Computed values

1. zinc at a Σ5 coincidence-site-lattice symmetric tilt boundary in fcc Cu, (210) plane and [001] tilt axis, solute in place of Cu, solute density per area 7.0 nm⁻²: r2SCAN minimum Zn–Cu separation 2.64 Å, Q_Bader of solute Zn 0.27 e, dilation normal to the GB plane relative to the clean GB 0.15 Å